{"formula": "rhombohedral Sn₂Pb₃Si₃", "sg": "R3m", "case": "+1% equibiaxial strain in (0001)", "xc": "PET-MAD-S 1.6 (machine-learned potential)", "E_strain [meV atom⁻¹]": 1.894, "average in-plane stress (tensile positive) [GPa]": 0.921}
{"formula": "SbNbTe4", "sg": "P-6m2", "case": "+1.2% uniaxial strain along [1-100]", "xc": "r²SCAN", "density of states within about 0.2 eV of the Fermi energy [states/eV per atom]": 0.832}
{"formula": "orthorhombic Y₂NiB₁₀", "sg": "Pbam", "xc": "GGA-PBE", "magnetic moment [μB per atom]": 0.00}
{"formula": "trigonal Al₂S₂Se", "sg": "P-3m1", "xc": "PBE+D3(BJ)", "hole effective mass (harmonic mean over directions) [m_0]": 0.625}
{"formula": "CdZrCSe", "sg": "P3m1", "case": "-1% uniaxial strain along [0001]", "xc": "SevenNet-l3i5 (machine-learned potential)", "E_strain [meV atom⁻¹]": 0.356, "applied uniaxial stress (σ > 0 for tension) [GPa]": -0.472}
{"formula": "BiSbTe3", "case": "sheet", "xc": "PBE+D3(BJ)", "IP [eV]": 5.11}
{"formula": "orthorhombic ordered Sr₀.₅Ca₀.₅TiO₃", "sg": "Cmcm", "case": "+1% equibiaxial strain in (001)", "xc": "GGA-PBE", "d_max from O to its first coordination shell [angstrom]": 2.004, "strain component in the direction normal to (001) [%]": -0.708}
{"formula": "purple plague (AuAl2)", "sg": "Fm-3m", "case": "at 6 GPa", "xc": "GGA-PBE", "density of states within about 0.2 eV of the Fermi energy [states/eV per atom]": 0.297, "⟨v_F⟩ [10⁵ m/s]": 11.01}
{"formula": "InGaSeTe2", "case": "sheet", "xc": "GGA-PBE", "remark": "doubtful: the cell's symmetry or starting geometry may have kept it from a lower structure", "density of states within about 0.2 eV of the Fermi energy [states/eV per atom]": 0.216}
{"formula": "orthorhombic Ba₂SrV₆O₁₈", "sg": "C222", "xc": "PBE+U", "highest spin moment of any atom [μ_B]": 0.000}
{"formula": "rhombohedral Ag₄Rh₂HgSi", "sg": "R3m", "case": "constrained to the Li₄Rh₂HgSi lattice", "xc": "optB88-vdW", "density of states within about 0.2 eV of the Fermi energy [states/eV per atom]": 0.450}
{"formula": "rock-salt NaF", "experiment": "shear modulus 31 GPa (cubic, polycrystal, 293 K), Young's modulus 76 GPa, C11 97 GPa (cubic, single crystal, 298 K), C12 24.2 GPa (single crystal), C44 28 GPa (single crystal, 298 K, adiabatic), Poisson's ratio 0.236 (NaCl structure, polycrystal, 298 K, Voigt-Reuss-Hill average of single-crystal constants, from single-crystal elastic constants)", "xc": "PET-OMAD-S (machine-learned potential)", "shear modulus (VRH average) [GPa]": 31.29, "Young's modulus (Voigt–Reuss–Hill average) [GPa]": 76.54, "elastic stiffness constant C11 [GPa]": 97.92, "elastic stiffness constant C12 [GPa]": 20.11, "elastic stiffness constant C44 [GPa]": 27.04, "Poisson's ratio (Hill)": 0.223}
{"formula": "MgZn3O4", "sg": "Pm-3m", "xc": "GGA-PBE", "cell volume per atom [Å³/atom]": 10.1}
{"formula": "trigonal ordered Mg₀.₅Cd₀.₂₅Zn₀.₂₅O", "sg": "P3m1", "xc": "DFT-LDA", "hole effective mass (harmonic mean over directions) [m_0]": 0.932, "shear modulus (VRH average) [GPa]": 34.68, "Young's modulus (Voigt–Reuss–Hill average) [GPa]": 95.30, "elastic stiffness constant C11 [GPa]": 171.5, "elastic stiffness constant C12 [GPa]": 101.6}
{"formula": "monoclinic TiCoTe₄", "sg": "P2/m", "xc": "rVV10", "cell volume per atom [Å³/atom]": 26.2}
{"formula": "trigonal ScGe₂SbTe₅", "sg": "P3m1", "xc": "r²SCAN+rVV10", "theoretical energy gap [eV]": 0.35}
{"formula": "In4ScAlAs5N", "sg": "P3m1", "xc": "DFT-LDA", "remark": "doubtful: it includes the strain energy of another functional's geometry", "formation energy per atom [eV/atom]": -0.29}
{"formula": "rhombohedral V₂CO", "sg": "R-3m", "xc": "GGA-PBEsol", "a-axis lattice constant [angstrom]": 2.933, "c [angstrom]": 14.61, "calculated density [g/cm³]": 5.945, "mean nearest-neighbour (NN) spacing [angstrom]": 2.038, "shortest C–neighbor distance in the first coordination shell [angstrom]": 1.985, "d_max from C to its first coordination shell [angstrom]": 1.985}
{"formula": "fcc Hf", "experiment": "Hf (P63/mmc): bulk modulus 111 GPa (298 K, compressibility)", "xc": "MACE-MPA-0 (machine-learned potential)", "bulk elastic modulus [GPa]": 110}
{"formula": "trigonal ordered AlAs₀.₅Sb₀.₅", "sg": "P3m1", "case": "-3% equibiaxial strain in (0001)", "xc": "PET-OMat-S (machine-learned potential)", "cell volume per atom [Å³/atom]": 25.6}
{"formula": "tetragonal Ca₂InPO₂", "sg": "I4/mmm", "xc": "GGA-PBE", "formation energy per atom [eV/atom]": -1.76}
{"formula": "tetragonal ordered HgCl₀.₅I₀.₅", "sg": "I4mm", "xc": "rev-vdW-DF2", "m_e* [m_0]": 0.31}
{"formula": "rhombohedral SnPbSe₂", "sg": "R-3m", "case": "-3.6% equibiaxial strain in (10-10)", "xc": "r²SCAN", "cell volume per atom [Å³/atom]": 27.2}
{"formula": "monoclinic GeSn₆C", "sg": "Pm", "xc": "PW91", "density of states within about 0.2 eV of the Fermi energy [states/eV per atom]": 0.241}
{"formula": "orthorhombic KYCoO₃", "sg": "Imm2", "xc": "r²SCAN", "magnetic moment [μB per atom]": 0.17}
{"formula": "MgO", "xc": "r²SCAN+rVV10", "m_e* [m_0]": 0.37}
{"formula": "orthorhombic Ga₂AlP₃", "sg": "C222", "xc": "r²SCAN", "remark": "doubtful: it includes the strain energy of another functional's geometry", "formation energy per atom [eV/atom]": -0.59}
{"formula": "trigonal TaNbC", "sg": "P3m1", "xc": "MACE-MPA-0 (machine-learned potential)", "shear modulus (VRH average) [GPa]": 104.9, "Young's modulus (Voigt–Reuss–Hill average) [GPa]": 277.4, "elastic stiffness constant C11 [GPa]": 438.6, "elastic stiffness constant C12 [GPa]": 166.1, "elastic stiffness constant C13 [GPa]": 166.8, "elastic stiffness constant C33 [GPa]": 458.4}
{"formula": "rhombohedral Cr₂Se₃", "sg": "R-3", "case": "+1.5% strain applied along the [0001] axis", "xc": "GGA-PBEsol", "magnetic moment [μB per atom]": 0.00}
{"formula": "AlN", "sg": "Fm-3m", "experiment": "bulk modulus 221 GPa (rocksalt)", "xc": "GGA-PBE", "bulk elastic modulus [GPa]": 254}
{"formula": "Gd2O2Te", "sg": "I4/mmm", "xc": "PBE0", "remark": "doubtful: the step to a band edge, which was taken from another method's bands, may not hold here", "theoretical energy gap [eV]": 2.99}
{"formula": "triclinic TiGeSi₂N₄O₂", "sg": "P1", "xc": "DFT-LDA", "remark": "doubtful", "hole effective mass (harmonic mean over directions) [m_0]": 2.645}